DFT results

- orthorhombic intermetallic CrRhNi2 (F222, orthorhombic): mBEEF near-Fermi-level density of states (DOS, window half-width ≈ 0.4 eV) 0.999 states/eV per atom, spin polarisation of the electronic states near the Fermi level -16.59 %, highest spin magnetic moment among all atomic sites 2.947 μB
- cubic intermetallic PdAuAl2 (Fm-3m, cubic): HSE06 hybrid DFT near-Fermi-level density of states (DOS, window half-width ≈ 0.4 eV) 0.174 states/eV per atom
- monoclinic Sb2AsTe (C2/m, monoclinic), +1.5% shear strain between [010] and [100]: HISS near-Fermi-level density of states (DOS, window half-width ≈ 0.4 eV) 0.482 states/eV per atom, energy difference ΔE with respect to the unstrained lattice 0.604 meV per atom, shear stress τ 0.390 GPa
- monoclinic intermetallic Zr8Ir5RhCo2 (Cm, monoclinic): HISS near-Fermi-level density of states (DOS, window half-width ≈ 0.4 eV) 0.432 states/eV per atom
- hexagonal Sc6CuTeSe (P-62c, hexagonal): DFT-LDA near-Fermi-level density of states (DOS, window half-width ≈ 0.4 eV) 1.167 states/eV per atom
- monoclinic In2Al6N4Sb3As (Cm, monoclinic): DFT-LDA near-Fermi-level density of states (DOS, window half-width ≈ 0.4 eV) 0.182 states/eV per atom
- orthorhombic intermetallic Nb15Co (Cmmm, orthorhombic), -1.6% uniaxial strain along [010]: HSE06 hybrid DFT near-Fermi-level density of states (DOS, window half-width ≈ 0.4 eV) 0.972 states/eV per atom
- LuCoAl4 (Cmcm): WC near-Fermi-level density of states (DOS, window half-width ≈ 0.4 eV) 0.380 states/eV per atom
- tetragonal intermetallic Ta5Nb3Mn4In4 (I4mm, tetragonal), at 7.5 GPa: DFT-LDA near-Fermi-level density of states (DOS, window half-width ≈ 0.4 eV) 0.679 states/eV per atom
- trigonal Zr4S5Se2Te (P3m1, trigonal), at 2 GPa: HSE06+D3(BJ) (remark: doubtful: the average over energy may be far from the value at the Fermi level itself, and can even change the other way) near-Fermi-level density of states (DOS, window half-width ≈ 0.4 eV) 0.247 states/eV per atom
- monoclinic Bi5GeS5 (C2/m, monoclinic): TM near-Fermi-level density of states (DOS, window half-width ≈ 0.4 eV) 0.368 states/eV per atom
- monoclinic titanium selenide Ti3Se5 (C2/c, monoclinic), +3.6% uniaxial strain along [010], other dimensions held: r2SCAN meta-GGA near-Fermi-level density of states (DOS, window half-width ≈ 0.4 eV) 0.716 states/eV per atom, energy difference ΔE with respect to the unstrained lattice 9.408 meV per atom, uniaxial stress σ (positive in tension) 4.175 GPa
- tetragonal platinum nickel germanide Pt2Ni9Ge (I4/mmm, tetragonal), I4/mmm order with 67% unlike pairs: r2SCAN meta-GGA near-Fermi-level density of states (DOS, window half-width ≈ 0.4 eV) 0.913 states/eV per atom, spin polarisation of the electronic states near the Fermi level -56.21 %, highest spin magnetic moment among all atomic sites 0.824 μB, ΔE vs. P4/mmm order -3.419 meV per atom
- Pd3PtNi6 (Cm), Cm order with 36% unlike pairs: r2SCAN+rVV10 near-Fermi-level density of states (DOS, window half-width ≈ 0.4 eV) 0.880 states/eV per atom, spin polarisation of the electronic states near the Fermi level -64.63 %, highest spin magnetic moment among all atomic sites 1.003 μB
- tetragonal tantalum iron phosphide Ta4FeP (P4/mcc, tetragonal), -1.2% biaxial strain in the (001) plane: r2SCAN meta-GGA near-Fermi-level density of states (DOS, window half-width ≈ 0.4 eV) 0.730 states/eV per atom, energy difference ΔE with respect to the unstrained lattice 6.399 meV per atom, avg. in-plane stress (+ = tension) -5.513 GPa
- orthorhombic intermetallic FePtNi14 (Amm2, orthorhombic): r2SCAN meta-GGA near-Fermi-level density of states (DOS, window half-width ≈ 0.4 eV) 1.038 states/eV per atom, spin polarisation of the electronic states near the Fermi level -72.99 %, highest spin magnetic moment among all atomic sites 3.203 μB
- tetragonal intermetallic Zr5PtFe4 (P4/mmm, tetragonal), no spin: r2SCAN meta-GGA near-Fermi-level density of states (DOS, window half-width ≈ 0.4 eV) 0.608 states/eV per atom
- rhombohedral Mo4ReS6Te4 (R3m, rhombohedral): r2SCAN-L near-Fermi-level density of states (DOS, window half-width ≈ 0.4 eV) 0.297 states/eV per atom
- trigonal intermetallic AgNi8CuSn2 (P3m1, trigonal): DFT-LDA near-Fermi-level density of states (DOS, window half-width ≈ 0.4 eV) 1.175 states/eV per atom
- trigonal PtZr3Se6Te2 (P3m1, trigonal), at 4.5 GPa: rev-vdW-DF2 near-Fermi-level density of states (DOS, window half-width ≈ 0.4 eV) 0.287 states/eV per atom
- cubic intermetallic TaMo15 (Pm-3m, cubic), +0.5% biaxial strain in the (001) plane: HSE12 near-Fermi-level density of states (DOS, window half-width ≈ 0.4 eV) 0.400 states/eV per atom, energy difference ΔE with respect to the unstrained lattice 1.325 meV per atom, avg. in-plane stress (+ = tension) 2.879 GPa
- trigonal tin indium selenide Sn3In2Se6 (P-31m, trigonal): HSE06 hybrid DFT near-Fermi-level density of states (DOS, window half-width ≈ 0.4 eV) 0.141 states/eV per atom
- orthorhombic Ge2Te3 (Pnma, orthorhombic): rev-vdW-DF2 near-Fermi-level density of states (DOS, window half-width ≈ 0.4 eV) 0.194 states/eV per atom
- trigonal hafnium tungsten selenide HfW4Se10 (P-3m1, trigonal): vdW-DF-C09 near-Fermi-level density of states (DOS, window half-width ≈ 0.4 eV) 0.464 states/eV per atom